| formula | symmetry | system | theory | remark | result |
|---|---|---|---|---|---|
| PoO2 | Fm-3m | O vacancy, in the growth that favours it most | r2SCAN with HSE06 band edges | - | formation energy (charge +2, Fermi level at VBM) -2.81 eV; formation energy (charge 0, Fermi level at VBM) 1.73 eV |
| BeHg2Te3 | Cmc2_1, #36 | Hg-on-Te antisite (Hg_Te), site 4a at 0 0.37 0.84, in the growth that favours it most | r2SCAN+rVV10 with HSE06 band edges | further charges may be stable | formation energy (charge +2, Fermi level at VBM) 0.82 eV; formation energy (charge +1, Fermi level at VBM) 1.41 eV; formation energy (charge 0, Fermi level at VBM) 1.61 eV; formation energy (charge -1, Fermi level at VBM) 2.57 eV; formation energy (charge -2, Fermi level at VBM) 3.49 eV |